* monoclinic ZrO2 (space group P21/c), F on O's site next to N on O's site, charge +1, spin 1/2, on the O site with 3 Zr at a mean 2.09 Å and the O site with 3 Zr at a mean 2.09 Å, about C1 symmetry, nucleus: F with 3 Zr at 2.17 to 2.35 Å, part of the defect, 2.6 Å from the atom with the most spin: PBEsol on HSE06 geometries (remark: this charge is never the stable one) atomic spin population (Voronoi partitioning) 0.000 electrons
* diamond cubic Si (space group Fd-3m), S on Si's site next to interstitial F, charge 0, spin 1/2, about Cs symmetry, nucleus: F with 1 Si at 1.62 Å, part of the defect, 3.24 Å from the atom with the most spin: DD-PBE0 on HSE06 geometries (remark: probably depends on the cell's size; sensitive to the k-mesh) atomic spin population (Voronoi partitioning) 0.017 electrons
* θ-aluminum(III) oxide (space group No. 12), F-Hf pair (F$_{\mathrm{O}}$–Hf$_{\mathrm{Al}}$), charge -1, spin 1/2, on the O site with 3 Al at a mean 1.83 Å and the Al site with 6 O at a mean 1.93 Å, about C1 symmetry, nucleus: F with 2 Al at 1.88 to 1.93 Å and 1 Hf at 2.20 Å, part of the defect, 2.2 Å from the atom with the most spin: PBEsol on HSE06 geometries atomic spin population (Voronoi partitioning) 0.054 electrons
* C-type yttrium sesquioxide, Al substitutional on Y, charge +2, spin 1, on the Y site with 6 O at a mean 2.28 Å, about C2 symmetry, nucleus: Y with 6 O at 2.22 to 2.48 Å, 2.34 Å from the atom with the most spin, mean of 2 alike: DD-PBE0 on HSE06 geometries atomic spin population (Voronoi partitioning) -0.006 electrons
* rutile tin(IV) oxide, Hg substitutional on Sn, charge +1, spin 1/2, about C2h symmetry, nucleus: Sn with 6 O at 2.03 to 2.09 Å, 2.03 Å from the atom with the most spin, mean of 2 alike: PBEsol on HSE06 geometries atomic spin population (Voronoi partitioning) 0.000 electrons
* zinc-blende gallium monophosphide (space group No. 216), Mg-O pair (Mg$_{\mathrm{Ga}}$–O$_{\mathrm{P}}$), charge -1, spin 1/2, about Cs symmetry, nucleus: Ga with 4 P at 2.36 to 2.37 Å, 3.9 Å from the atom with the most spin: HSE06 hybrid DFT atomic spin population (Voronoi partitioning) 0.020 electrons, integrated s spin density inside the atomic PAW sphere 0.006 electrons, N$_p$↑ − N$_p$↓ in the atom's PAW sphere 0.008 electrons, d-orbital spin population in the atom's PAW sphere 0.004 electrons
* rutile (titanium(IV) oxide), Mo substitutional on Ti, charge -1, spin 3/2, about D2h symmetry, nucleus: Mo with 6 O at 2.05 to 2.06 Å, part of the defect and with the most spin: PBEsol on HSE06 geometries atomic spin population (Voronoi partitioning) 1.777 electrons
* baddeleyite-type hafnium(IV) oxide, W-Zr pair (W$_{\mathrm{Hf}}$–Zr$_{\mathrm{Hf}}$), charge +1, spin 1/2, about C1 symmetry, nucleus: Hf with 7 O at 2.04 to 2.28 Å, 3.41 Å from the atom with the most spin: DD-PBE0 on HSE06 geometries atomic spin population (Voronoi partitioning) 0.006 electrons
* zinc-blende gallium monoarsenide, Fe interstitial, charge +1, spin 3/2, about C3v symmetry, nucleus: Ga with 4 As at 2.45 to 2.47 Å, 4.74 Å from the atom with the most spin, mean of 3 alike: HSE06 hybrid DFT atomic spin population (Voronoi partitioning) 0.004 electrons, integrated s spin density inside the atomic PAW sphere 0.001 electrons, N$_p$↑ − N$_p$↓ in the atom's PAW sphere 0.002 electrons
* 4H-carborundum (space group No. 186), Cl substitutional on C next to a vanadium substitutional on Si, 4H polytype, charge +3, spin 1/2, on the quasi-cubic site of C and the quasi-cubic site of Si, about Cs symmetry, nucleus: Si with 4 C at 1.85 to 1.94 Å and 1 V at 2.62 Å, 2.62 Å from the atom with the most spin, mean of 2 alike: HSE06 hybrid DFT atomic spin population (Voronoi partitioning) 0.012 electrons, integrated s spin density inside the atomic PAW sphere 0.003 electrons, d-orbital spin population in the atom's PAW sphere 0.005 electrons
* A-type lanthanum sesquioxide, Si substitutional on La, charge 0, spin 1/2, about Cs symmetry, nucleus: Si with 4 O at 1.65 to 1.68 Å, part of the defect, 3.95 Å from the atom with the most spin: r2SCAN on HSE06 geometries (remark: this charge is never the stable one; probably depends on the cell's size) atomic spin population (Voronoi partitioning) 0.004 electrons
* zinc-blende InP (space group F-43m), In on P's site, charge +2, spin 1, about C3v symmetry, nucleus: In with 4 In at 2.85 to 3.34 Å, part of the defect and with the most spin: r2SCAN on HSE06 geometries (remark: the ground state is unsure) atomic spin population (Voronoi partitioning) 0.617 electrons
* zincite (zinc monoxide), Ag-vacancy pair (Ag$_{\mathrm{Zn}}$–Vac$_{\mathrm{Zn}}$), charge -2, spin 1/2, about Cs symmetry, nucleus: Ag with 4 O at 1.97 to 2.39 Å, part of the defect and with the most spin: r2SCAN on HSE06 geometries atomic spin population (Voronoi partitioning) 0.393 electrons
* low quartz (silicon(IV) oxide), C-K pair (C$_{\mathrm{Si}}$–K$_{\mathrm{i}}$), charge 0, spin 1/2, about C1 symmetry, nucleus: Si with 4 O at 1.59 to 1.64 Å, 2.74 Å from the atom with the most spin: HSE06 hybrid DFT atomic spin population (Voronoi partitioning) 0.004 electrons, integrated s spin density inside the atomic PAW sphere 0.001 electrons, N$_p$↑ − N$_p$↓ in the atom's PAW sphere 0.002 electrons, d-orbital spin population in the atom's PAW sphere 0.001 electrons
* MgO (magnesium monoxide) (space group No. 225), Tc substitutional on Mg, charge +3, spin 1, about D4h symmetry, nucleus: Tc with 6 O at 1.93 to 2.01 Å, part of the defect and with the most spin: r2SCAN on HSE06 geometries atomic spin population (Voronoi partitioning) 1.524 electrons
* ordered Hf$_{0.5}$Zr$_{0.5}$O$_2$ (space group No. 7), La-Ta pair (La$_{\mathrm{Hf}}$–Ta$_{\mathrm{Hf}}$), polar orthorhombic phase, Hf and Zr in alternate (001) planes, charge -1, spin 1/2, about C1 symmetry, nucleus: Ta with 7 O at 1.97 to 2.32 Å, part of the defect and with the most spin: PBEsol on HSE06 geometries atomic spin population (Voronoi partitioning) 0.527 electrons
* hafnon (hafnium(IV) silicate), Mn substitutional on Hf, charge -1, spin 2, about C2v symmetry, nucleus: O with 1 Si at 1.64 Å, 1 Mn at 1.97 Å and 1 Hf at 2.28 Å, 1.97 Å from the atom with the most spin, mean of 2 alike: r2SCAN on HSE06 geometries atomic spin population (Voronoi partitioning) -0.005 electrons
* wurtzite aluminium nitride, Ge-O pair (Ge$_{\mathrm{Al}}$–O$_{\mathrm{N}}$), charge +1, spin 1/2, about Cs symmetry, nucleus: Al with 4 N at 1.87 to 1.90 Å, 3.09 Å from the atom with the most spin, mean of 2 alike: HSE06 hybrid DFT (remark: this charge is never the stable one) atomic spin population (Voronoi partitioning) 0.012 electrons, integrated s spin density inside the atomic PAW sphere 0.002 electrons, N$_p$↑ − N$_p$↓ in the atom's PAW sphere 0.003 electrons, d-orbital spin population in the atom's PAW sphere 0.002 electrons
* α-quartz germanium(IV) oxide (space group No. 152), Hf-Hf pair (Hf$_{\mathrm{Ge}}$–Hf$_{\mathrm{Ge}}$), charge +1, spin 1/2, about C1 symmetry, nucleus: Ge with 4 O at 1.73 to 1.74 Å, 3.36 Å from the atom with the most spin: HSE06 hybrid DFT (remark: a lower, rearranged state exists) atomic spin population (Voronoi partitioning) -0.001 electrons, N$_p$↑ − N$_p$↓ in the atom's PAW sphere -0.001 electrons
* wurtzite gallium mononitride (space group No. 186), Ca-Fe pair (Ca$_{\mathrm{Ga}}$–Fe$_{\mathrm{Ga}}$), charge +1, spin 5/2, about Cs symmetry, nucleus: Fe with 4 N at 1.83 to 1.94 Å, part of the defect and with the most spin: DD-PBE0 on HSE06 geometries (remark: the ground state is unsure) atomic spin population (Voronoi partitioning) 3.523 electrons
* germanium-I, substitutional Mn impurity, at the measured lattice, charge -2, spin 5/2, about Td symmetry, nucleus: Mn with 4 Ge at 2.45 to 2.46 Å, part of the defect and with the most spin: HSE06 hybrid DFT atomic spin population (Voronoi partitioning) 4.628 electrons, integrated s spin density inside the atomic PAW sphere 0.041 electrons, N$_p$↑ − N$_p$↓ in the atom's PAW sphere 0.082 electrons, d-orbital spin population in the atom's PAW sphere 4.138 electrons